Calculated properties

## Nb2VB4 (Immm)
r²SCAN results
imaginary dielectric function ε2 (interband only) at 0.5 eV: 50
imaginary dielectric function ε2 (interband only) at 0.75 eV: 36
imaginary dielectric function ε2 (interband only) at 1 eV: 31
imaginary dielectric function ε2 (interband only) at 1.25 eV: 25
imaginary dielectric function ε2 (interband only) at 1.5 eV: 21
imaginary dielectric function ε2 (interband only) at 2 eV: 19

## Y3IrIn3Ge2 (P-62m)
r²SCAN results
imaginary dielectric function ε2 (interband only) at 0.5 eV: 14
imaginary dielectric function ε2 (interband only) at 0.75 eV: 4.4
imaginary dielectric function ε2 (interband only) at 1 eV: 6.2
imaginary dielectric function ε2 (interband only) at 1.25 eV: 13
imaginary dielectric function ε2 (interband only) at 1.5 eV: 19
imaginary dielectric function ε2 (interband only) at 2 eV: 22

## Dy6Ni2Ga (Immm)
r²SCAN results
imaginary dielectric function ε2 (interband only) at 3 eV: 12
imaginary dielectric function ε2 (interband only) at 5 eV: 5.5

## La4IrTe2Se (P2/m)
r²SCAN+rVV10 results
imaginary dielectric function ε2 (interband only) at 3 eV: 9.3
imaginary dielectric function ε2 (interband only) at 5 eV: 10

## Ba2Ru2As2N (C2/m)
r²SCAN results
imaginary dielectric function ε2 (interband only) at 0.5 eV: 38
imaginary dielectric function ε2 (interband only) at 0.75 eV: 20
imaginary dielectric function ε2 (interband only) at 1 eV: 21
imaginary dielectric function ε2 (interband only) at 1.25 eV: 20
imaginary dielectric function ε2 (interband only) at 1.5 eV: 16
imaginary dielectric function ε2 (interband only) at 2 eV: 11

## NiPd2Pt2 (R-3m)
r²SCAN results
imaginary dielectric function ε2 (interband only) at 0.5 eV: 95
imaginary dielectric function ε2 (interband only) at 0.75 eV: 75
imaginary dielectric function ε2 (interband only) at 1 eV: 52
imaginary dielectric function ε2 (interband only) at 1.25 eV: 38
imaginary dielectric function ε2 (interband only) at 1.5 eV: 29
imaginary dielectric function ε2 (interband only) at 2 eV: 20

## Ti2CoZn2 (I4/mmm)
r²SCAN results
imaginary dielectric function ε2 (interband only) at 3 eV: 19
imaginary dielectric function ε2 (interband only) at 5 eV: 8.8

## ScIrZn2 (Pmmn)
r²SCAN results
imaginary dielectric function ε2 (interband only) at 3 eV: 18
imaginary dielectric function ε2 (interband only) at 5 eV: 8.8

## La6Sb3P2Se (C2/m)
r²SCAN+rVV10 results
imaginary dielectric function ε2 (interband only) at 0.5 eV: 0.39
imaginary dielectric function ε2 (interband only) at 0.75 eV: 0.25
imaginary dielectric function ε2 (interband only) at 1 eV: 1.1
imaginary dielectric function ε2 (interband only) at 1.25 eV: 4.1
imaginary dielectric function ε2 (interband only) at 1.5 eV: 8.1
imaginary dielectric function ε2 (interband only) at 2 eV: 7.5

## Cu2MnSb (P4/mmm)
r²SCAN results
imaginary dielectric function ε2 (interband only) at 3 eV: 13
imaginary dielectric function ε2 (interband only) at 5 eV: 7.6

## ScZrFeRh (P4mm)
r²SCAN results
imaginary dielectric function ε2 (interband only) at 3 eV: 17
imaginary dielectric function ε2 (interband only) at 5 eV: 15

## Ti3AuCN (P-3m1)
r²SCAN results
imaginary dielectric function ε2 (interband only) at 0.5 eV: 79
imaginary dielectric function ε2 (interband only) at 0.75 eV: 71
imaginary dielectric function ε2 (interband only) at 1 eV: 53
imaginary dielectric function ε2 (interband only) at 1.25 eV: 39
imaginary dielectric function ε2 (interband only) at 1.5 eV: 29
imaginary dielectric function ε2 (interband only) at 2 eV: 18

## Hf2In (P63/mmc)
r²SCAN results
imaginary dielectric function ε2 (interband only) at 3 eV: 17
imaginary dielectric function ε2 (interband only) at 5 eV: 9.1

## YNi4Sn6 (I-42m)
r²SCAN results
imaginary dielectric function ε2 (interband only) at 0.5 eV: 117
imaginary dielectric function ε2 (interband only) at 0.75 eV: 51
imaginary dielectric function ε2 (interband only) at 1 eV: 25
imaginary dielectric function ε2 (interband only) at 1.25 eV: 20
imaginary dielectric function ε2 (interband only) at 1.5 eV: 15
imaginary dielectric function ε2 (interband only) at 2 eV: 23

## ScHfCu2Sn2 (P3m1)
r²SCAN results
imaginary dielectric function ε2 (interband only) at 0.5 eV: 14
imaginary dielectric function ε2 (interband only) at 0.75 eV: 15
imaginary dielectric function ε2 (interband only) at 1 eV: 20
imaginary dielectric function ε2 (interband only) at 1.25 eV: 19
imaginary dielectric function ε2 (interband only) at 1.5 eV: 21
imaginary dielectric function ε2 (interband only) at 2 eV: 23

## CaLaMgAg (P4mm)
r²SCAN results
imaginary dielectric function ε2 (interband only) at 0.5 eV: 92
imaginary dielectric function ε2 (interband only) at 0.75 eV: 52
imaginary dielectric function ε2 (interband only) at 1 eV: 37
imaginary dielectric function ε2 (interband only) at 1.25 eV: 22
imaginary dielectric function ε2 (interband only) at 1.5 eV: 15
imaginary dielectric function ε2 (interband only) at 2 eV: 11

## Zr3TiRu4 (Pmmm)
r²SCAN results
imaginary dielectric function ε2 (interband only) at 0.5 eV: 25
imaginary dielectric function ε2 (interband only) at 0.75 eV: 35
imaginary dielectric function ε2 (interband only) at 1 eV: 27
imaginary dielectric function ε2 (interband only) at 1.25 eV: 24
imaginary dielectric function ε2 (interband only) at 1.5 eV: 24
imaginary dielectric function ε2 (interband only) at 2 eV: 26

## La5Ag2Au5 (C2/m)
r²SCAN results
imaginary dielectric function ε2 (interband only) at 0.5 eV: 96
imaginary dielectric function ε2 (interband only) at 0.75 eV: 56
imaginary dielectric function ε2 (interband only) at 1 eV: 40
imaginary dielectric function ε2 (interband only) at 1.25 eV: 29
imaginary dielectric function ε2 (interband only) at 1.5 eV: 20
imaginary dielectric function ε2 (interband only) at 2 eV: 11

## La2AgAl4Si3 (P-4m2)
r²SCAN results
imaginary dielectric function ε2 (interband only) at 0.5 eV: 119
imaginary dielectric function ε2 (interband only) at 0.75 eV: 69
imaginary dielectric function ε2 (interband only) at 1 eV: 47
imaginary dielectric function ε2 (interband only) at 1.25 eV: 33
imaginary dielectric function ε2 (interband only) at 1.5 eV: 29
imaginary dielectric function ε2 (interband only) at 2 eV: 21

## Y3IrPtAgIn3 (P-6)
r²SCAN results
imaginary dielectric function ε2 (interband only) at 0.5 eV: 40
imaginary dielectric function ε2 (interband only) at 0.75 eV: 27
imaginary dielectric function ε2 (interband only) at 1 eV: 21
imaginary dielectric function ε2 (interband only) at 1.25 eV: 26
imaginary dielectric function ε2 (interband only) at 1.5 eV: 29
imaginary dielectric function ε2 (interband only) at 2 eV: 20

## Pd2Pt4Cu3 (P3m1)
r²SCAN results
imaginary dielectric function ε2 (interband only) at 3 eV: 11
imaginary dielectric function ε2 (interband only) at 5 eV: 4.9

## Pt3Al2 (I4/mmm)
r²SCAN results
imaginary dielectric function ε2 (interband only) at 3 eV: 9.1
imaginary dielectric function ε2 (interband only) at 5 eV: 6.6

## AgCd2GaO4 (I-42m)
r²SCAN results
imaginary dielectric function ε2 (interband only) at 0.5 eV: 1.4
imaginary dielectric function ε2 (interband only) at 0.75 eV: 1.9
imaginary dielectric function ε2 (interband only) at 1 eV: 2.0
imaginary dielectric function ε2 (interband only) at 1.25 eV: 1.9
imaginary dielectric function ε2 (interband only) at 1.5 eV: 1.7
imaginary dielectric function ε2 (interband only) at 2 eV: 1.7

## Hf4GeC2Bi (P-6m2)
r²SCAN results
imaginary dielectric function ε2 (interband only) at 0.5 eV: 48
imaginary dielectric function ε2 (interband only) at 0.75 eV: 33
imaginary dielectric function ε2 (interband only) at 1 eV: 28
imaginary dielectric function ε2 (interband only) at 1.25 eV: 25
imaginary dielectric function ε2 (interband only) at 1.5 eV: 22
imaginary dielectric function ε2 (interband only) at 2 eV: 15